DFT results

We ran r2SCAN + SOC + Boltzmann transport with a constant mean free path on Hf3Te2 (#139) (geometry optimized at the r²SCAN level) (remark: not checked against measurements; without dispersion, so weakly bound layers or chains may lie too far apart) and found that its three-axis average of the transverse orbital MR at a field-mean free path product of 100 T nm is 1.0 %, its three-axis average of the transverse orbital MR at a field-mean free path product of 1000 T nm is 41 %, its relative resistivity change from orbital motion in a longitudinal magnetic field, averaged over three axes at Bℓ = 100 T nm is 0.38 % and its relative resistivity change from orbital motion in a longitudinal magnetic field, averaged over three axes at Bℓ = 1000 T nm is 15 %. When SrCu2As2 (I4/mmm) (r2SCAN structure) is calculated with LAK + Boltzmann transport with a constant mean free path (remark: not checked against measurements), the three-axis average of the transverse orbital MR at a field-mean free path product of 100 T nm is 0.89 %, the three-axis average of the transverse orbital MR at a field-mean free path product of 1000 T nm is 28 %, the relative resistivity change from orbital motion in a longitudinal magnetic field, averaged over three axes at Bℓ = 100 T nm is 0.27 % and the relative resistivity change from orbital motion in a longitudinal magnetic field, averaged over three axes at Bℓ = 1000 T nm is 7.3 %. We ran PBEsol + Boltzmann transport with a constant mean free path on Sr (Im-3m) (r2SCAN structure) (remark: not checked against measurements) and found that its three-axis average of the transverse orbital MR at a field-mean free path product of 100 T nm is 4.0 %, its three-axis average of the transverse orbital MR at a field-mean free path product of 1000 T nm is 94 %, its relative resistivity change from orbital motion in a longitudinal magnetic field, averaged over three axes at Bℓ = 100 T nm is 3.1 % and its relative resistivity change from orbital motion in a longitudinal magnetic field, averaged over three axes at Bℓ = 1000 T nm is 78 %. We ran PBEsol + Boltzmann transport with a constant mean free path on ScRhSi2 (Pnma) (r2SCAN structure, axes b < a < c) (remark: not checked against measurements) and found that its three-axis average of the transverse orbital MR at a field-mean free path product of 100 T nm is 3.0 %, its three-axis average of the transverse orbital MR at a field-mean free path product of 1000 T nm is 70 %, its relative resistivity change from orbital motion in a longitudinal magnetic field, averaged over three axes at Bℓ = 100 T nm is 1.3 % and its relative resistivity change from orbital motion in a longitudinal magnetic field, averaged over three axes at Bℓ = 1000 T nm is 21 %. When Tl2PdSe2 (#55) (r2SCAN-optimized geometry with lattice parameters c < a < b) is calculated with r2SCAN + Boltzmann transport with a constant mean free path (remark: not checked against measurements; without dispersion, so weakly bound layers or chains may lie too far apart; its Fermi surface is small, so slight doping could change this greatly; it has a gap, or nearly one, in some functional, so may be no metal), the three-axis average of the transverse orbital MR at a field-mean free path product of 100 T nm is 4.7 %, the three-axis average of the transverse orbital MR at a field-mean free path product of 1000 T nm is 270 %, the relative resistivity change from orbital motion in a longitudinal magnetic field, averaged over three axes at Bℓ = 100 T nm is 0.22 % and the relative resistivity change from orbital motion in a longitudinal magnetic field, averaged over three axes at Bℓ = 1000 T nm is 1.8 %. When ZrPd2 (#139) (geometry optimized at the r²SCAN level) is calculated with HSE06 + Boltzmann transport with a constant mean free path (remark: not checked against measurements; the lattice has imaginary phonons at 295 K in one or more functionals), the three-axis average of the transverse orbital MR at a field-mean free path product of 100 T nm is 1.1 %, the three-axis average of the transverse orbital MR at a field-mean free path product of 1000 T nm is 35 %, the relative resistivity change from orbital motion in a longitudinal magnetic field, averaged over three axes at Bℓ = 100 T nm is 0.41 % and the relative resistivity change from orbital motion in a longitudinal magnetic field, averaged over three axes at Bℓ = 1000 T nm is 17 %. When Hf2Au (#139) (geometry optimized at the r²SCAN level) is calculated with r2SCAN + Boltzmann transport with a constant mean free path (remark: not checked against measurements), the three-axis average of the transverse orbital MR at a field-mean free path product of 100 T nm is 0.64 %, the three-axis average of the transverse orbital MR at a field-mean free path product of 1000 T nm is 24 %, the relative resistivity change from orbital motion in a longitudinal magnetic field, averaged over three axes at Bℓ = 100 T nm is 0.49 % and the relative resistivity change from orbital motion in a longitudinal magnetic field, averaged over three axes at Bℓ = 1000 T nm is 14 %. We ran r2SCAN + SOC + Boltzmann transport with a constant mean free path on Hf2In5 (#127) (geometry optimized at the r²SCAN level) (remark: not checked against measurements) and found that its three-axis average of the transverse orbital MR at a field-mean free path product of 100 T nm is 5.3 %, its three-axis average of the transverse orbital MR at a field-mean free path product of 1000 T nm is 110 %, its relative resistivity change from orbital motion in a longitudinal magnetic field, averaged over three axes at Bℓ = 100 T nm is 2.1 % and its relative resistivity change from orbital motion in a longitudinal magnetic field, averaged over three axes at Bℓ = 1000 T nm is 33 %. We ran LAK + Boltzmann transport with a constant mean free path on Ca3Ir4Ge4 (#217) (geometry optimized at the r²SCAN level) (remark: not checked against measurements) and found that its three-axis average of the transverse orbital MR at a field-mean free path product of 100 T nm is 2.3 %, its three-axis average of the transverse orbital MR at a field-mean free path product of 1000 T nm is 64 %, its relative resistivity change from orbital motion in a longitudinal magnetic field, averaged over three axes at Bℓ = 100 T nm is 1.5 % and its relative resistivity change from orbital motion in a longitudinal magnetic field, averaged over three axes at Bℓ = 1000 T nm is 30 %. When LuCu2 (#74) (structure optimized with r2SCAN, axes chosen so that c > b > a) is calculated with PBEsol + Boltzmann transport with a constant mean free path (remark: not checked against measurements), the three-axis average of the transverse orbital MR at a field-mean free path product of 100 T nm is 3.0 %, the three-axis average of the transverse orbital MR at a field-mean free path product of 1000 T nm is 64 %, the relative resistivity change from orbital motion in a longitudinal magnetic field, averaged over three axes at Bℓ = 100 T nm is 1.2 % and the relative resistivity change from orbital motion in a longitudinal magnetic field, averaged over three axes at Bℓ = 1000 T nm is 20 %. When α-ThSi2-type lanthanum disilicide (geometry optimized at the r²SCAN level) is calculated with HSE06 + Boltzmann transport with a constant mean free path (remark: not checked against measurements), the three-axis average of the transverse orbital MR at a field-mean free path product of 100 T nm is 2.0 %, the three-axis average of the transverse orbital MR at a field-mean free path product of 1000 T nm is 39 %, the relative resistivity change from orbital motion in a longitudinal magnetic field, averaged over three axes at Bℓ = 100 T nm is 1.1 % and the relative resistivity change from orbital motion in a longitudinal magnetic field, averaged over three axes at Bℓ = 1000 T nm is 21 %. We ran r2SCAN + SOC + Boltzmann transport with a constant mean free path on LuAuGe (#186) (geometry optimized at the r²SCAN level) (remark: not checked against measurements) and found that its three-axis average of the transverse orbital MR at a field-mean free path product of 100 T nm is 3.2 %, its three-axis average of the transverse orbital MR at a field-mean free path product of 1000 T nm is 140 %, its relative resistivity change from orbital motion in a longitudinal magnetic field, averaged over three axes at Bℓ = 100 T nm is 0.73 % and its relative resistivity change from orbital motion in a longitudinal magnetic field, averaged over three axes at Bℓ = 1000 T nm is 14 %. We ran PBEsol + Boltzmann transport with a constant mean free path on AlB2-type CaGa2 (P6/mmm) (r2SCAN structure) (remark: not checked against measurements; the lattice has imaginary phonons at 295 K in one or more functionals) and found that its three-axis average of the transverse orbital MR at a field-mean free path product of 100 T nm is 0.45 %, its three-axis average of the transverse orbital MR at a field-mean free path product of 1000 T nm is 19 %, its relative resistivity change from orbital motion in a longitudinal magnetic field, averaged over three axes at Bℓ = 100 T nm is 0.098 % and its relative resistivity change from orbital motion in a longitudinal magnetic field, averaged over three axes at Bℓ = 1000 T nm is 5.1 %. When tetragonal pentamolybdenum trisilicide (#140) (geometry optimized at the r²SCAN level) is calculated with HSE06 + Boltzmann transport with a constant mean free path (remark: not checked against measurements), the three-axis average of the transverse orbital MR at a field-mean free path product of 100 T nm is 2.0 %, the three-axis average of the transverse orbital MR at a field-mean free path product of 1000 T nm is 49 %, the relative resistivity change from orbital motion in a longitudinal magnetic field, averaged over three axes at Bℓ = 100 T nm is 0.94 % and the relative resistivity change from orbital motion in a longitudinal magnetic field, averaged over three axes at Bℓ = 1000 T nm is 14 %. We ran r2SCAN + Boltzmann transport with a constant mean free path on YRhSn (#189) (geometry optimized at the r²SCAN level) (remark: not checked against measurements) and found that its three-axis average of the transverse orbital MR at a field-mean free path product of 100 T nm is 1.2 %, its three-axis average of the transverse orbital MR at a field-mean free path product of 1000 T nm is 33 %, its relative resistivity change from orbital motion in a longitudinal magnetic field, averaged over three axes at Bℓ = 100 T nm is 0.48 % and its relative resistivity change from orbital motion in a longitudinal magnetic field, averaged over three axes at Bℓ = 1000 T nm is 11 %. When LaZn4 (#63) (r2SCAN-optimized geometry with lattice parameters c < a < b) is calculated with PBEsol + Boltzmann transport with a constant mean free path (remark: not checked against measurements), the three-axis average of the transverse orbital MR at a field-mean free path product of 100 T nm is 3.2 %, the three-axis average of the transverse orbital MR at a field-mean free path product of 1000 T nm is 57 %, the relative resistivity change from orbital motion in a longitudinal magnetic field, averaged over three axes at Bℓ = 100 T nm is 1.4 % and the relative resistivity change from orbital motion in a longitudinal magnetic field, averaged over three axes at Bℓ = 1000 T nm is 19 %. When indium bismuthide (InBi) (#129) (geometry optimized at the r²SCAN level) is calculated with r2SCAN + Boltzmann transport with a constant mean free path (remark: not checked against measurements; without dispersion, so weakly bound layers or chains may lie too far apart), the three-axis average of the transverse orbital MR at a field-mean free path product of 100 T nm is 4.4 %, the three-axis average of the transverse orbital MR at a field-mean free path product of 1000 T nm is 120 %, the relative resistivity change from orbital motion in a longitudinal magnetic field, averaged over three axes at Bℓ = 100 T nm is 2.2 % and the relative resistivity change from orbital motion in a longitudinal magnetic field, averaged over three axes at Bℓ = 1000 T nm is 28 %. We ran PBEsol + Boltzmann transport with a constant mean free path on titanium monosulfide (TiS) (#187) (geometry optimized at the r²SCAN level) (remark: not checked against measurements) and found that its three-axis average of the transverse orbital MR at a field-mean free path product of 100 T nm is 1.1 %, its three-axis average of the transverse orbital MR at a field-mean free path product of 1000 T nm is 69 %, its relative resistivity change from orbital motion in a longitudinal magnetic field, averaged over three axes at Bℓ = 100 T nm is 0.13 % and its relative resistivity change from orbital motion in a longitudinal magnetic field, averaged over three axes at Bℓ = 1000 T nm is 2.8 %. We ran HSE06 + Boltzmann transport with a constant mean free path on BaPtIn2 (Cmcm) (r2SCAN structure, axes a < c < b) (remark: not checked against measurements) and found that its three-axis average of the transverse orbital MR at a field-mean free path product of 100 T nm is 1.4 %, its three-axis average of the transverse orbital MR at a field-mean free path product of 1000 T nm is 36 %, its relative resistivity change from orbital motion in a longitudinal magnetic field, averaged over three axes at Bℓ = 100 T nm is 0.47 % and its relative resistivity change from orbital motion in a longitudinal magnetic field, averaged over three axes at Bℓ = 1000 T nm is 12 %. We ran r2SCAN + Boltzmann transport with a constant mean free path on CaNi12B6 (#166) (geometry optimized at the r²SCAN level) (remark: not checked against measurements) and found that its three-axis average of the transverse orbital MR at a field-mean free path product of 100 T nm is 2.4 %, its three-axis average of the transverse orbital MR at a field-mean free path product of 1000 T nm is 48 %, its relative resistivity change from orbital motion in a longitudinal magnetic field, averaged over three axes at Bℓ = 100 T nm is 1.2 % and its relative resistivity change from orbital motion in a longitudinal magnetic field, averaged over three axes at Bℓ = 1000 T nm is 23 %. When Li4RhH5 (#139) (geometry optimized at the r²SCAN level) is calculated with r2SCAN + Boltzmann transport with a constant mean free path (remark: not checked against measurements), the three-axis average of the transverse orbital MR at a field-mean free path product of 100 T nm is 0.41 %, the three-axis average of the transverse orbital MR at a field-mean free path product of 1000 T nm is 18 %, the relative resistivity change from orbital motion in a longitudinal magnetic field, averaged over three axes at Bℓ = 100 T nm is 0.16 % and the relative resistivity change from orbital motion in a longitudinal magnetic field, averaged over three axes at Bℓ = 1000 T nm is 4.8 %. When PtPb4 (#125) (geometry optimized at the r²SCAN level) is calculated with PBEsol + Boltzmann transport with a constant mean free path (remark: not checked against measurements), the three-axis average of the transverse orbital MR at a field-mean free path product of 100 T nm is 5.6 %, the three-axis average of the transverse orbital MR at a field-mean free path product of 1000 T nm is 100 %, the relative resistivity change from orbital motion in a longitudinal magnetic field, averaged over three axes at Bℓ = 100 T nm is 3.0 % and the relative resistivity change from orbital motion in a longitudinal magnetic field, averaged over three axes at Bℓ = 1000 T nm is 35 %. When Y2Au2Sn (#136) (geometry optimized at the r²SCAN level) is calculated with r2SCAN + Boltzmann transport with a constant mean free path (remark: not checked against measurements), the three-axis average of the transverse orbital MR at a field-mean free path product of 100 T nm is 4.1 %, the three-axis average of the transverse orbital MR at a field-mean free path product of 1000 T nm is 76 %, the relative resistivity change from orbital motion in a longitudinal magnetic field, averaged over three axes at Bℓ = 100 T nm is 1.4 % and the relative resistivity change from orbital motion in a longitudinal magnetic field, averaged over three axes at Bℓ = 1000 T nm is 15 %. When polarite (Pd2PbBi) (r2SCAN-optimized geometry with lattice parameters b < a < c) is calculated with LAK + Boltzmann transport with a constant mean free path (remark: not checked against measurements), the three-axis average of the transverse orbital MR at a field-mean free path product of 100 T nm is 3.5 %, the three-axis average of the transverse orbital MR at a field-mean free path product of 1000 T nm is 63 %, the relative resistivity change from orbital motion in a longitudinal magnetic field, averaged over three axes at Bℓ = 100 T nm is 1.4 % and the relative resistivity change from orbital motion in a longitudinal magnetic field, averaged over three axes at Bℓ = 1000 T nm is 21 %. We ran LAK + Boltzmann transport with a constant mean free path on LuPb3 (Pm-3m) (r2SCAN structure) (remark: not checked against measurements) and found that its three-axis average of the transverse orbital MR at a field-mean free path product of 100 T nm is 2.8 %, its three-axis average of the transverse orbital MR at a field-mean free path product of 1000 T nm is 54 %, its relative resistivity change from orbital motion in a longitudinal magnetic field, averaged over three axes at Bℓ = 100 T nm is 2.1 % and its relative resistivity change from orbital motion in a longitudinal magnetic field, averaged over three axes at Bℓ = 1000 T nm is 30 %. We ran r2SCAN + SOC + Boltzmann transport with a constant mean free path on LiHg3 (P63/mmc) (r2SCAN structure) (remark: not checked against measurements) and found that its three-axis average of the transverse orbital MR at a field-mean free path product of 100 T nm is 2.4 %, its three-axis average of the transverse orbital MR at a field-mean free path product of 1000 T nm is 55 %, its relative resistivity change from orbital motion in a longitudinal magnetic field, averaged over three axes at Bℓ = 100 T nm is 0.89 % and its relative resistivity change from orbital motion in a longitudinal magnetic field, averaged over three axes at Bℓ = 1000 T nm is 17 %. We ran LAK + Boltzmann transport with a constant mean free path on CaPtIn2 (#63) (after r2SCAN structural relaxation, unit cell with a < c < b) (remark: not checked against measurements) and found that its three-axis average of the transverse orbital MR at a field-mean free path product of 100 T nm is 2.2 %, its three-axis average of the transverse orbital MR at a field-mean free path product of 1000 T nm is 49 %, its relative resistivity change from orbital motion in a longitudinal magnetic field, averaged over three axes at Bℓ = 100 T nm is 0.93 % and its relative resistivity change from orbital motion in a longitudinal magnetic field, averaged over three axes at Bℓ = 1000 T nm is 21 %. We ran PBEsol + Boltzmann transport with a constant mean free path on ScAuSi (#187) (geometry optimized at the r²SCAN level) (remark: not checked against measurements) and found that its three-axis average of the transverse orbital MR at a field-mean free path product of 100 T nm is 1.1 %, its three-axis average of the transverse orbital MR at a field-mean free path product of 1000 T nm is 71 %, its relative resistivity change from orbital motion in a longitudinal magnetic field, averaged over three axes at Bℓ = 100 T nm is 0.18 % and its relative resistivity change from orbital motion in a longitudinal magnetic field, averaged over three axes at Bℓ = 1000 T nm is 4.4 %. We ran LAK + Boltzmann transport with a constant mean free path on CsCl-type LiPb (geometry optimized at the r²SCAN level) (remark: not checked against measurements; the lattice has imaginary phonons at 295 K in one or more functionals) and found that its three-axis average of the transverse orbital MR at a field-mean free path product of 100 T nm is 1.9 %, its three-axis average of the transverse orbital MR at a field-mean free path product of 1000 T nm is 35 %, its relative resistivity change from orbital motion in a longitudinal magnetic field, averaged over three axes at Bℓ = 100 T nm is 0.59 % and its relative resistivity change from orbital motion in a longitudinal magnetic field, averaged over three axes at Bℓ = 1000 T nm is 9.6 %. When Rh3Tl2S2 (#166) (geometry optimized at the r²SCAN level) is calculated with r2SCAN + Boltzmann transport with a constant mean free path (remark: not checked against measurements), the three-axis average of the transverse orbital MR at a field-mean free path product of 100 T nm is 0.40 %, the three-axis average of the transverse orbital MR at a field-mean free path product of 1000 T nm is 15 %, the relative resistivity change from orbital motion in a longitudinal magnetic field, averaged over three axes at Bℓ = 100 T nm is 0.33 % and the relative resistivity change from orbital motion in a longitudinal magnetic field, averaged over three axes at Bℓ = 1000 T nm is 11 %. We ran PBEsol + Boltzmann transport with a constant mean free path on LuCuAs2 (#129) (geometry optimized at the r²SCAN level) (remark: not checked against measurements) and found that its three-axis average of the transverse orbital MR at a field-mean free path product of 100 T nm is 2.5 %, its three-axis average of the transverse orbital MR at a field-mean free path product of 1000 T nm is 77 %, its relative resistivity change from orbital motion in a longitudinal magnetic field, averaged over three axes at Bℓ = 100 T nm is 1.5 % and its relative resistivity change from orbital motion in a longitudinal magnetic field, averaged over three axes at Bℓ = 1000 T nm is 19 %. When ZrPdSb (#62) (r2SCAN-optimized geometry with lattice parameters b < a < c) is calculated with r2SCAN + SOC + Boltzmann transport with a constant mean free path (remark: not checked against measurements), the three-axis average of the transverse orbital MR at a field-mean free path product of 100 T nm is 4.4 %, the three-axis average of the transverse orbital MR at a field-mean free path product of 1000 T nm is 85 %, the relative resistivity change from orbital motion in a longitudinal magnetic field, averaged over three axes at Bℓ = 100 T nm is 1.6 % and the relative resistivity change from orbital motion in a longitudinal magnetic field, averaged over three axes at Bℓ = 1000 T nm is 26 %.